{"formula": "InGaZnO4 with an amorphous structure", "case": "reaction Zn-O + H2S → Zn-SH + H-O of one molecule with one Zn-O bond, at one 1.97 Å bond picked for a low transition state and for a low product, with the attacked Zn bonded to 4 O, and the leaving O to 2 Zn and 2 In at angles of 84°, 113° and 166° to the bond, at the transition state", "xc": "r²SCAN+rVV10", "remark": "a learned potential made the glass; other bonds change too; the attacked bond doesn't fully break", "imaginary frequency (rest of the glass fixed) [cm⁻¹]": 579, "internuclear distance r between the attacked zinc and the leaving oxygen [Å]": 2.03, "separation between the Zn under attack and the incoming molecule's S [Å]": 2.90, "S–H distance (S from the molecule, H the transferred atom) [Å]": 1.51, "separation between the departing oxygen and the hydrogen being transferred [Å]": 1.52}